Crystal  Symmetry  Case  Theory  Remark  Result
Mg3Pt2PdGa3  P-62m  (10-10) surface, 18.1 Å film  DFT-r2SCAN  -  vacuum work function 3.9 eV
SrGaP2O8  C2/m, no. 12  -  DFT-PBEsol  -  atomic volume 13 Å^3/atom
InGa3AlP5 (010)  Cm, no. 8  3.9 Å thick film  DFT-HSE06  -  theoretical minimum vertical band gap 2.714 eV
RuCu3Al6  P3m1, no. 156  Pb atom occupying an Al lattice site (site 1 of 6), 1 out of 18  OFR2  doubtful: it includes the strain energy of another functional's geometry  ΔE_sub 1.7 eV
Ta3Au2  I4/mmm  neutral Au vacancy, 25-atom cell, Ta-rich  BEEF-vdW  doubtful: it includes the strain energy of another functional's geometry  defect formation energy 1.3 eV
CaMn6As4  P-6m2, no. 187  neutral Mn-site vacancy (11-fold site), 33 atoms per supercell, pure elements as reference  DFT-r2SCAN  not the ground state  defect formation energy 0.8 eV
PdNiAuIn2  P3m1  (11-20) surface, 8.8 Å film  DFT-r2SCAN  -  vacuum work function 4.5 eV
CuAgCl8  C2, no. 5  -  r²SCAN+D3(BJ)  -  mean nearest-neighbour (NN) distance of copper for a coordination number of 4 2.230 Å
Ba2NH  R3m, no. 160  C atom occupying a N lattice site, 1 out of 7  DFT-PBEsol  -  M_tot per cell 0.999 μ_B; highest spin magnetic moment among all atomic sites 0.320 μ_B
MgLaSi2  I41/amd  -  DFT-r2SCAN  -  ΔHf -0.6 eV/atom
CuFeBr3I  P1, no. 1  -  DFT (LDA)  -  highest spin magnetic moment among all atomic sites 3.673 μ_B
Sc2Co3Al  -  film with its surfaces parallel to the (10-10) planes, ~9 Å thick, indexed on the ordered crystal's axes, outermost Co replaced by Ni  DFT-r2SCAN  -  average DOS within approximately ±0.2 eV of the Fermi level 0.787 states/eV per atom; spin polarisation of the electronic states near the Fermi level -29.54 %; highest spin magnetic moment among all atomic sites 1.476 μ_B
Rh2In2Sn  P-3m1  (10-10) surface, 3.8 Å film  r²SCAN+SOC  doubtful  average DOS within approximately ±0.2 eV of the Fermi level 0.678 states/eV per atom
La2AuZn4Al3  P-4m2  neutral Au-on-Zn antisite (site 1 of 3), 30-atom cell, from the pure elements  DFT-PBEsol  -  defect formation energy -0.8 eV
BaAlSiF (100)  P4/nmm, no. 129  4.2 Å thick film  DFT-HSE06  -  E_vac − E_CBM 2.9 eV
ScHfTe4  P2/m  Zr substituting for Hf, 1 in 4  GAM  doubtful: it includes the strain energy of another functional's geometry  ΔE_sub -0.2 eV